Computed values

crystal & system & theory & remark & result \\
\hline
bare 4H-SiC(11-20) & etch step CCl4(g) → CCl3 (on 1 Si) + Cl (on 1 Si), where the CCl3 is held only through its Cl, with no bond from its C to the surface (CCl4 breaking its C-Cl bond), surface unit cell of 1.07 nm² & rev-vdW-DF2//r²SCAN+rVV10 & not checked against measurements & adsorption energy before reaction (negative if bound) -0.84 eV \\
α-cristobalite SiO2(101) with 4.9 NH2 per nm² & etch step (*O)3Si(NH2) + HF(g) → (*O)2SiF(NH2) + *OH (HF breaking the Si-O back bond, with a neighbouring group of the surface as the proton's relay), 1.63 nm² cell & HSE06-D3(BJ)//r²SCAN+rVV10 with a CCSD(T) cluster correction & not checked against measurements; the surface is metastable, as it has a lower form & adsorption energy before reaction (negative if bound) -0.68 eV; reaction energy (from the separated reactants to the product) -0.16 eV \\
Si(100)-(2×1):Cl with one Cl on each dimer atom & etch step Cl(g) → Cl (on its neighbour Si), with the surface's C-Si (the named bond) parted (the first reaction of Cl• near the C-Si dimer bond of (*Si)2(*SiCl)CCl; C in place of the reacting Si atom), surface unit cell of 1.18 nm² & rev-vdW-DF2//r²SCAN+rVV10 & not checked against measurements; without the halogen atom's spin-orbit coupling & adsorption energy before reaction (negative if bound) -0.43 eV \\
β-Si3N4(0001) with a mixed termination of 6.0 NH and 6.0 F per nm² & etch step (*N)SiF3 + COF2(g) → *N(COF) + SiF4(g) (COF2 breaking the last Si-N back bond; once the site has reacted with 2 HF), 1.50 nm² supercell & r²SCAN+rVV10 & not checked against measurements & adsorption energy before reaction (negative if bound) -0.42 eV; reaction energy (from the separated reactants to the separated products) -0.87 eV; reaction energy (from the separated reactants to the separated products, at the best site found) -1.07 eV; reaction energy (from the separated reactants to the adsorbed products, before desorption) -1.24 eV \\
hydroxylated monoclinic HfO2(-111), with 2.3 terminal OH and 2.3 bridging OH per nm² & reaction O-H* + NiCp2 → O-Ni(C5H5)* + CpH (first ligand exchange), 1.31 nm² cell & HSE06-D3(BJ)//r²SCAN+rVV10 & not checked against measurements & adsorption energy before reaction (negative if bound) -0.97 eV; reaction energy (from the separated reactants to the separated products, at the best site found) -0.10 eV; reaction energy (from the separated reactants to the adsorbed products, before desorption) -0.50 eV \\